Computed values

When GaAlSbAs (I2₁2₁2₁) is calculated with DFT-PBE, the effective mass of electrons is 0.04 m_0.
When Mg₂CrMoO₈ (Amm2) is calculated with DFT-PBEsol, the effective mass of electrons is 3.10 m_0.
When a sheet of Hf2ZrS4Se2 (C2/m) (2 layers) is calculated with PBE+D3(BJ) (remark: doubtful), the effective mass of electrons is 0.43 m_0.
When AlI₃O₉ (P6₃) is calculated with DFT-PBEsol, the effective mass of electrons is 0.67 m_0.
We ran DFT-PBEsol on KO₄Br (I4₁/a) and found that its effective mass of electrons is 0.84 m_0.
When Na2Li2Ta3NbO12 (R3) is calculated with r2SCAN+D3(BJ) (remark: doubtful), the effective mass of electrons is 1.18 m_0.
When LaScTaNbO₈ (C2) is calculated with DFT (LDA) (remark: doubtful), the effective mass of electrons is 2.25 m_0.
When BaPbSr₂Ti₄O₁₂ (P4/mmm) is calculated with DFT (r2SCAN) (remark: doubtful), the effective mass of electrons is 0.64 m_0.
We ran DFT-PBE on ScIn₃Ga₂N₆ (Cm) and found that its effective mass of electrons is 0.12 m_0.
When Mg₃SeO₆ (R-3) is calculated with rSCAN, the effective mass of electrons is 0.54 m_0.
We ran DFT (r2SCAN) on Cs3Rb3Cl3I2Br (Cmm2) and found that its effective mass of electrons is 0.34 m_0.
We ran r2SCAN+D3(BJ) on a 2D form of BiSbS₃ (Cm) (2-layer stack) and found that its effective mass of electrons is 0.32 m_0.
We ran DFT-PBE on HfSnS₄ (Imma) and found that its effective mass of electrons is 0.19 m_0.
We ran RPBE on Hf₂Ti₄SiGeO₁₆ (I222) (remark: doubtful) and found that its effective mass of electrons is 0.95 m_0.
We ran rev-vdW-DF2 on Be₂Br₃Cl (Cm) and found that its effective mass of electrons is 0.35 m_0.
When CdMg₃ZnO₅ (Cm) is calculated with DFT-PBE, the effective mass of electrons is 0.28 m_0.